Task: estimate the r2SCAN on HSE06 geometries result for Cl on C's site next to Ga on Si's site in 4H-SiC [P63mc] (4H polytype, charge +1, spin 1/2, on the hexagonal site of C and the hexagonal site of Si, about Cs symmetry, nucleus: Si with 4 C at 1.87 to 1.90 Å, 3.15 Å from the atom with the most spin, mean of 2 alike) (remark: the isotropic part lacks core polarization).
Answer: Fermi-contact hyperfine coupling a for silicon-29 -23.7 MHz and axial spin-dipolar term b of the ²⁹Si A-tensor (A∥ = a$_{iso}$ + 2b) -1.55 MHz

Task: estimate the PBEsol on HSE06 geometries result for a defect pair of Y incorporated on the Hf sublattice and F incorporated on the O sublattice (YHf–FO) in HfSiO$_4$ [I4$_1$/amd, No. 141] (charge +1, spin 1/2, about Cs symmetry, nucleus: Si with 4 O at 1.60 to 1.69 Å, 1.69 Å from the atom with the most spin) (remark: the isotropic part lacks core polarization).
Answer: Fermi-contact hyperfine coupling a for silicon-29 15.8 MHz and axial spin-dipolar term b of the ²⁹Si A-tensor (A∥ = a$_{iso}$ + 2b) 0.34 MHz

Q: What does DD-PBE0 on HSE06 geometries give for a defect pair of the Na interstitial and Al incorporated on the Si sublattice ($\mathrm{Na_{i}}$–$\mathrm{Al_{Si}}$) in low quartz (SiO$_2$) (charge -1, spin 1/2, about C1 symmetry, nucleus: Si with 4 O at 1.65 to 1.78 Å, with the most spin) (remark: this charge is never the stable one; the isotropic part lacks core polarization)?
A: The Fermi-contact hyperfine coupling a for silicon-29 is -1083 MHz and the axial spin-dipolar term b of the ²⁹Si A-tensor (A∥ = a$_{iso}$ + 2b) is -44.3 MHz.

Q: What does HSE06 give for interstitial Mn in zinc-blende SiGe [F-43m] (an ordered alloy, charge 0, spin 3/2, about C3v symmetry, nucleus: Si with 4 Ge at 2.38 to 2.40 Å, 4.64 Å from the atom with the most spin, mean of 3 alike) (remark: the ground state is unsure; the isotropic part lacks core polarization)?
A: The Fermi-contact hyperfine coupling a for silicon-29 is -3.50 MHz and the axial spin-dipolar term b of the ²⁹Si A-tensor (A∥ = a$_{iso}$ + 2b) is -0.41 MHz.